DFT (r2SCAN) predicts that Cr2ZrVO6 (P-31c, no. 163) has a magnetic moment of 0.00 μB per atom.
r2SCAN+rVV10 gives BiZn2AlTe2 (P3m1, no. 156) a magnetic moment of 0.00 μB per atom.
hybrid DFT (HSE06) predicts that MoGeAs (C2/m, no. 12) has a magnetic moment of 0.00 μB per atom.
r2SCAN+rVV10 predicts that Ga3Hf4N4Cl4 (P-1, no. 2) has a magnetic moment of 0.00 μB per atom.
r2SCAN+U gives Nd2Cr3O12 (Pba2, no. 32) (remark: 4f moments left out) a magnetic moment of 0.00 μB per atom.
DFT (r2SCAN) predicts that Ni2Pt3 (C2/m, no. 12) has a magnetic moment of 0.59 μB per atom.
DFT (r2SCAN) gives Zr3Al3C (Fd-3m, no. 227) a magnetic moment of 0.00 μB per atom.
r2SCAN+U predicts that VMoO5F (P-1, no. 2) has a magnetic moment of 0.00 μB per atom.
r2SCAN+rVV10 gives NaW2SbO8 (P1, no. 1) a magnetic moment of 0.00 μB per atom.
DFT (r2SCAN) predicts that alpha-Ga4GeO8 (C2/m) has a magnetic moment of 0.00 μB per atom.
DFT (r2SCAN) predicts that AgZn3 (P-4m2, no. 115) has a magnetic moment of 0.00 μB per atom.
DFT (r2SCAN) gives IrSiSe (P21/c, no. 14) a magnetic moment of 0.00 μB per atom.
r2SCAN+rVV10 gives ScIn4S7 (C2/m, no. 12) a magnetic moment of 0.00 μB per atom.
DFT (r2SCAN) gives BaNd2MnSeS4 (C2/m) (remark: 4f moments left out) a magnetic moment of 0.00 μB per atom.
DFT (r2SCAN) gives MgHfO2F2 (Cmmm) a magnetic moment of 0.00 μB per atom.
DFT (r2SCAN) predicts that AlTaN2 (P63/mmc) has a magnetic moment of 0.00 μB per atom.
r2SCAN+rVV10 gives ordered Ga0.5Al1.5Te3 (P1, no. 1) a magnetic moment of 0.00 μB per atom.
PBE0 predicts that Zn2Ti3O8 (P-1, no. 2) has a magnetic moment of 0.00 μB per atom.
DFT (r2SCAN) gives CaYRh4 (F-43m) a magnetic moment of 0.00 μB per atom.
DFT (r2SCAN) gives KNa3Li(CN2)2(N3) (C2/m) a magnetic moment of 0.00 μB per atom.
DFT (r2SCAN) predicts that Ca4HfN4 (Cmcm) has a magnetic moment of 0.00 μB per atom.
DFT (r2SCAN) gives Sr3Ca2ZrIr (P4/nmm, no. 129) a magnetic moment of 0.09 μB per atom.
r2SCAN+U gives NbMoO5 (Cm) (remark: the magnetic order is undecided) a magnetic moment of 0.14 μB per atom.
hybrid DFT (HSE06) gives CeCdN2 (P3m1, no. 156) a magnetic moment of 0.00 μB per atom.
DFT (r2SCAN) gives ZnSc8Ti9N18 (R-3m, no. 166) a magnetic moment of 0.00 μB per atom.
r2SCAN+rVV10 gives TlInTe2 (R3m, no. 160) a magnetic moment of 0.00 μB per atom.
r2SCAN+rVV10 gives Sb2Se2S (R3m, no. 160) a magnetic moment of 0.00 μB per atom.
DFT (r2SCAN) gives Sr3SnS4 (R3m) a magnetic moment of 0.00 μB per atom.
DFT (r2SCAN) predicts that KCaWReO8 (P2/c, no. 13) has a magnetic moment of 0.00 μB per atom.
DFT (r2SCAN) gives Sc4GaGe3O4 (P-4m2, no. 115) a magnetic moment of 0.00 μB per atom.
r2SCAN+rVV10 predicts that BaSrSnS3 (P3m1, no. 156) has a magnetic moment of 0.00 μB per atom.
DFT (r2SCAN) gives Na4Ba4CaCd3Ga4Se16 (I-4, no. 82) a magnetic moment of 0.00 μB per atom.